DFT results

* solid Dy(C17H29)2(BH4) (C17H29 has SMILES CC(C)(C)c1cc(C(C)(C)C)[c-](C(C)(C)C)c1), molecular solid, space group: C2/c, formula units per primitive cell: 2: r2SCAN+rVV10//rev-vdW-DF2 (remark: the same calculation in rev-vdW-DF2 missed its lab check on differences between like compounds) static sublimation energy (no vibrations) 165.5 kJ/mol, sublimation enthalpy at 298 K (estimated as the static energy minus 2RT) 160.6 kJ/mol
* solid Be4(NO3)6O, molecular crystal, space group P3, 3 formula units per primitive cell: PBE0-D4//rev-vdW-DF2 (remark: the same calculation in rev-vdW-DF2 missed its lab check on differences between like compounds) static sublimation energy (no vibrations) 106.4 kJ/mol, sublimation enthalpy at 298 K 101.6 kJ/mol, D4 dispersion part of the static sublimation energy 112.3 kJ/mol
* solid Ca(C13H22N)2 (C13H22N has SMILES Cc1c(C)c(CCN(C)C)[c-](C)c1C), molecular crystal, SG R-3c, 6 f.u./primitive cell, hypothetical packing modeled on the Ba analog: r2SCAN+rVV10//rev-vdW-DF2 (remark: the same calculation in rev-vdW-DF2 missed its lab check on differences between like compounds) static sublimation energy (no vibrations) 164.4 kJ/mol, sublimation enthalpy at 298 K (estimated as the static energy minus 2RT) 159.5 kJ/mol
* solid FePb2(hfac)6, molecular crystal, space group P-1, 1 formula unit per primitive cell, an ordered model of a disordered crystal: r2SCAN-D4//rev-vdW-DF2 (remark: the same calculation in rev-vdW-DF2 missed its lab check on differences between like compounds) static sublimation energy (no vibrations) 206.5 kJ/mol, sublimation enthalpy at 298 K 201.2 kJ/mol, D4 dispersion part of the static sublimation energy 120.2 kJ/mol
* crystalline Os(CO)4Cl2, molecular solid, space group: C2/c, formula units per primitive cell: 2: r2SCAN-D4//rev-vdW-DF2 (remark: the same calculation in rev-vdW-DF2 missed its lab check on differences between like compounds) static sublimation energy (no vibrations) 93.8 kJ/mol, sublimation enthalpy at 298 K 88.5 kJ/mol, D4 dispersion part of the static sublimation energy 43.9 kJ/mol
* solid Mo(C11H19N2)4 (C11H19N2 has SMILES CC(C)(C)c1cc(C(C)(C)C)[n-]n1), molecular crystal, space group C2/c, 2 formula units per primitive cell: r2SCAN-D4//rev-vdW-DF2 (remark: the same calculation in rev-vdW-DF2 missed its lab check on differences between like compounds) static sublimation energy (no vibrations) 162.3 kJ/mol, sublimation enthalpy at 298 K (estimated as the static energy minus 2RT) 157.3 kJ/mol, D4 dispersion part of the static sublimation energy 128.9 kJ/mol
* solid Pt(C8H8NO)2 (C8H8NO has SMILES CC([O-])=Cc1ccccn1), molecular crystal, SG P21/c, 2 f.u./primitive cell, hypothetical packing modeled on the Pd analog: rev-vdW-DF2 (remark: this method missed its lab check on differences between like compounds; this functional's sublimation energies depend on the pseudopotentials) static sublimation energy (no vibrations) 150.4 kJ/mol, sublimation enthalpy at 298 K 146.6 kJ/mol, energy to separate the crystal into unrelaxed molecules 154.1 kJ/mol, energy change of a free molecule on relaxing from its shape in the crystal -3.7 kJ/mol
* solid In(C13H25N2)(C4H9)2 (C13H25N2 has SMILES CC(=CC(C)=NC(C)(C)C)[N-]C(C)(C)C, C4H9 has SMILES [CH2-]C(C)C), molecular crystal, SG P21/c, 4 f.u./primitive cell, hypothetical packing modeled on the Al analog: r2SCAN+rVV10//rev-vdW-DF2 (remark: the same calculation in rev-vdW-DF2 missed its lab check on differences between like compounds) static sublimation energy (no vibrations) 139.4 kJ/mol, sublimation enthalpy at 298 K (estimated as the static energy minus 2RT) 134.5 kJ/mol
* sublimation Al3(C5Me5)3H6(s) → Al3(C5Me5)3H6(g), molecular crystal, Pna2₁ (No. 33), 4 formula units per cell: r2SCAN-D4//rev-vdW-DF2 (remark: the same calculation in rev-vdW-DF2 missed its lab check on differences between like compounds) static sublimation energy (no vibrations) 149.8 kJ/mol, sublimation enthalpy at 298 K (estimated as the static energy minus 2RT) 144.8 kJ/mol, D4 dispersion part of the static sublimation energy 106.6 kJ/mol
* sublimation 1/2 La2(OtBu)2(C5H5)4(s) → LaC14H19O(g), molecular crystal, SG P21/c, 2 f.u./primitive cell, hypothetical packing modeled on the Er analog: PBE0-D4//rev-vdW-DF2 (remark: the same calculation in rev-vdW-DF2 missed its lab check on differences between like compounds) static sublimation energy (no vibrations) 173.7 kJ/mol, sublimation enthalpy at 298 K 166.1 kJ/mol
* sublimation Zr2(hmds)2(NMe2)4Cl2(s) → Zr2(hmds)2(NMe2)4Cl2(g), molecular solid, space group: C2/c, formula units per primitive cell: 2: r2SCAN+rVV10//rev-vdW-DF2 (remark: the same calculation in rev-vdW-DF2 missed its lab check on differences between like compounds) static sublimation energy (no vibrations) 172.6 kJ/mol, sublimation enthalpy at 298 K (estimated as the static energy minus 2RT) 167.6 kJ/mol
* sublimation Zn2(C9H20N3)2(hmds)2(s) → Zn2(C9H20N3)2(hmds)2(g) (C9H20N3 has SMILES CCN(CC)C(=[N-])N(CC)CC), molecular solid, space group: P-1, formula units per primitive cell: 2: PBE0-D4//rev-vdW-DF2 (remark: the same calculation in rev-vdW-DF2 missed its lab check on differences between like compounds) static sublimation energy (no vibrations) 148.3 kJ/mol, sublimation enthalpy at 298 K (estimated as the static energy minus 2RT) 143.3 kJ/mol, D4 dispersion part of the static sublimation energy 180.5 kJ/mol
* solid Sm(C5H4SiMe3)3 (C5H4SiMe3 has SMILES C[Si](C)(C)c1cc[cH-]c1), molecular solid, Pbca (No. 61), 8 formula units per unit cell: r2SCAN-D4//rev-vdW-DF2 (remark: the same calculation in rev-vdW-DF2 missed its lab check on differences between like compounds) static sublimation energy (no vibrations) 130.3 kJ/mol, sublimation enthalpy at 298 K (estimated as the static energy minus 2RT) 125.3 kJ/mol, D4 dispersion part of the static sublimation energy 96.7 kJ/mol
* solid In2(C8H5F3NO)2(OtBu)4 (C8H5F3NO has SMILES [O-]C(=Cc1ccccn1)C(F)(F)F), molecular crystal, SG P21/c, 4 f.u./primitive cell, hypothetical packing modeled on the Al analog: PBE0-D4//rev-vdW-DF2 (remark: the same calculation in rev-vdW-DF2 missed its lab check on differences between like compounds) static sublimation energy (no vibrations) 143.0 kJ/mol, sublimation enthalpy at 298 K (estimated as the static energy minus 2RT) 138.1 kJ/mol, D4 dispersion part of the static sublimation energy 160.4 kJ/mol
* sublimation Al2(tBu)4(CH5N2)2(s) → Al2(tBu)4(CH5N2)2(g) (CH5N2 has SMILES CN[NH-]), molecular crystal, SG P21/c, 4 f.u./primitive cell, hypothetical packing modeled on the Ga analog: r2SCAN+rVV10//rev-vdW-DF2 (remark: the same calculation in rev-vdW-DF2 missed its lab check on differences between like compounds) static sublimation energy (no vibrations) 150.3 kJ/mol, sublimation enthalpy at 298 K (estimated as the static energy minus 2RT) 145.4 kJ/mol
* sublimation 1/3 Ag3(C8H10F3N2)3(s) → AgC8F3H10N2(g) (C8H10F3N2 has SMILES CC(C)(C)c1cc(C(F)(F)F)[n-]n1), crystalline molecular solid, P21/c, 4 formula units per primitive unit cell, crystallographic disorder removed in the model: rev-vdW-DF2 (remark: this method missed its lab check on differences between like compounds; this functional's sublimation energies depend on the pseudopotentials) static sublimation energy (no vibrations) 273.8 kJ/mol, sublimation enthalpy at 298 K (estimated as the static energy minus 2RT) 268.9 kJ/mol